Simulation summary

We ran ωB97M-V//ωB97X-D3(BJ) on gaseous ZnEt(NHtBu) (name: (tert-butylamido)(ethyl)zinc) and found that its cation energy change on optimisation from the neutral molecule's geometry is -0.21 eV.
We ran ωB97M-V//ωB97X-D3(BJ) on gaseous WOCl4(PMe3) (name: tetrachlorooxo(trimethylphosphine)tungsten) and found that its energy change of the cation on relaxation from the neutral geometry (cation consists of weakly bound fragments) is -1.19 eV and its energy of the relaxed anion relative to the anion at the neutral geometry is -0.40 eV.